Calculated properties

the Nb-Co compound Nb5Co [Cmmm, No. 65] was studied in hybrid DFT (HSE06), where its theoretical energy gap equals 0.00 eV. Mo2In2C [P63/mmc] was studied in PET-OMAD-S (machine-learned potential) (remark: without LO-TO splitting), where its highest-frequency Γ mode without LO–TO splitting equals 616 1/cm. the Ti-Fe-In compound Ti3Fe4In [P4/mmm, No. 123] was studied in SevenNet-l3i5 (machine-learned potential), where its lowest Γ-point phonon frequency excluding acoustic modes (imaginary reported as negative) equals 76.31 1/cm. C12H8Br2AuN4 [P-1, No. 2] (P = 10 GPa) was studied in r2SCAN+D3(BJ), where its d_max from H to its first coordination shell equals 1.080 angstrom and its volume change equals -25.58 %. Within DFT (LDA), Hf3SSeTe4 [P3m1, No. 156] (P = 2 GPa) is found to have a density of electronic states g(E) within roughly 0.2 eV on either side of the Fermi level of 0.250 states/eV per atom. Within DFT (PBEsol), tantalum vanadium carbide (Ta3VC4) [Pm-3m, No. 221] is found to have a density of electronic states g(E) within roughly 0.2 eV on either side of the Fermi level of 0.437 states/eV per atom. palladium arsenide (Pd2As) [Cmc2_1, No. 36] (-2.4% (001) biaxial strain) was studied in DFT (r2SCAN), where its d_max from As to its first coordination shell equals 2.777 angstrom and its out-of-plane strain ε⊥ for the (001) orientation equals 2.733 %. Rh7Ag [Fm-3m] was studied in r2SCAN+rVV10, where its average volume per atom equals 13.9 A^3/atom. rocksalt SnC was studied in WC (remark: doubtful: it includes the strain energy of another functional's geometry), where its ΔHf equals 1.23 eV/atom. the Pd-Au-In compound PdAuIn [I4mm, No. 107] (-0.75% [001] uniaxial strain) was studied in r2SCAN+rVV10, where its density of electronic states g(E) within roughly 0.2 eV on either side of the Fermi level equals 0.339 states/eV per atom and its mean Fermi speed equals 11.02 10⁵ m/s. NaNbWO6 [P-421m] (+1% biaxial strain in the (001) plane) was studied in evGW0@r2SCAN, where its theoretical energy gap equals 4.17 eV. Within DFT (LDA), silver phosphide (Ag3P11) [Cm, No. 8] (-1% (100) biaxial strain) is found to have a theoretical min. direct gap of 1.091 eV.